DFT results

Hf2TiS6, neutral Hf-on-Ti antisite in a sheet, 36-atom cell; HSE06; ionisation energy 6.7 eV
galena (PbS) in Fm-3m, (001) surface, 18.0 Å film; r2SCAN; calculated minimum direct band gap 1.431 eV [experimental value: bulk PbS (rocksalt, Fm-3m): smallest direct gap = 0.41 eV (300 K)]
Na₂TaVO₆ in R3, no. 146; LDA (remark: doubtful); mh* (harmonic average over directions) 2.644 mₑ
ordered Ta₀.₅Nb₀.₅Ru in P4/mmm, no. 123, point defect W(Ta), 1 of 8 replaced; RPBE (remark: doubtful: it includes the strain energy of another functional's geometry); substitution energy 1.3 eV